Computed values

GaFeSc4(010) surface in C2/c (film 11.5 angstroms in thickness) was studied in r2SCAN meta-GGA, where its surface energy per unit area equals 0.91 J m⁻².
Within vdW-DF2, Al5Ni2PtCo2(110) surface in P4/mmm (film 6.0 angstroms in thickness) (remark: doubtful: it includes the strain energy of another functional's geometry) is found to have a surface energy per unit area of 1.21 J m⁻².
Within r2SCAN meta-GGA, GaZnAu4Sc2(11-20) surface in R-3m (film 6.9 angstroms in thickness) is found to have a WF of 4.13 eV.
Within r2SCAN meta-GGA, Al2Ga5InP8 in Pm is found to have a cell parameter a of 6.758 Å, a b of 3.899 Å and a lattice parameter c of 12.94 Å.
Within HISS, ordered Cd0.75Hg0.25Se(110) surface in Pmn2_1 (film 11.3 angstroms in thickness) is found to have a theoretical band gap of 2.20 eV.
A neutral H interstitial in K3TeH in Pm-3m (40-atom cell, from the pure elements) was studied in DFT (PBEsol) (remark: doubtful), where its formation energy equals 1.55 eV.
Within DFT (PBEsol), Cl on the Se site in a sheet of PtSe2 (doped with 4.17% chlorine) is found to have a density of states N(E) averaged over approximately E_F ± 0.4 eV of 0.288 states/eV per atom.
Within optPBE-vdW, Hf on the Ti site in CoTiSi in P-62m (1 of 9 replaced) (remark: doubtful: it includes the strain energy of another functional's geometry) is found to have a substitution energy E_sub of 0.07 eV.